DFT results

appearance of F⁺ from gaseous SF3Cl under electron impact (co-products: SF2Cl + 2 e⁻)
functional: r2SCAN-D4//ωB97X-D3(BJ)
remark: not checked against measurements
thermochemical onset at 0 K: 21.18 eV

InGaZnO4 (P2/m), Si on Ga's site next to Zn on Ga's site, Ga and Zn ordered in rows, charge +1, spin 1/2, about C1 symmetry, nucleus: O with 1 Zn at 1.97 Å and 3 In at 2.16 to 2.18 Å, 2.88 Å from the atom with the most spin
functional: r2SCAN on HSE06 geometries
remark: in a test radical the isotropic part was over 25% off the all-electron value
a_iso(¹⁷O): -8.88 MHz
anisotropic ¹⁷O hyperfine coupling constant b (A∥ = a + 2b): -10.6 MHz